First-principles data

Within DD-PBE0 on HSE06 geometries, the (Si_Hf + Ta_Hf) complex in monoclinic HfO2 [P21/c, monoclinic] (charge 0, spin 1/2, about C1 symmetry, nucleus: O with 1 Si at 1.67 Å and 2 Hf at 2.11 to 2.17 Å, 1.67 Å from the atom with the most spin) is found to have a ¹⁷O Fermi contact term of -50.5 MHz, an electron–nuclear dipolar coupling constant T for ¹⁷O (A∥ = A_iso + 2T) of -9.30 MHz, a ¹⁷O nuclear quadrupole coupling e²Qq/h of -2.98 MHz and a spin-up minus spin-down electron count in the atom's Voronoi cell of 0.055 electrons.